## H2 adsorbed on ethylbenzene-precovered Ru(0001) (1.3 PhEt/nm²), 1.59 nm² cell, PhEt: ethylbenzene
rev-vdW-DF2 results
nearest surface Ru distance from adsorbate H: 1.72 angstrom
H–H bond length in the adsorbate: 0.95 angstrom